DFT results

CH₃CH(CH₃)NCH₂(ads) → CH₃CH(CH₃)NCH(ads) + H(ads) on Al-terminated NiAl(100) | harmonic transition-state theory on optB88-vdW//rev-vdW-DF2 (remark: the same calculation in rev-vdW-DF2 missed its lab check on barriers) | log10 of the forward rate constant in s⁻¹ at 200 °C 7.6 | log10 of the forward rate constant in s⁻¹ at 300 °C 8.6 | log10 of the forward rate constant in s⁻¹ at 400 °C 9.3 | 300 °C reverse rate constant per site at unit coverages, log10(k/s⁻¹) 4.0 | reactive sticking coefficient at 300 °C (log10) 0.0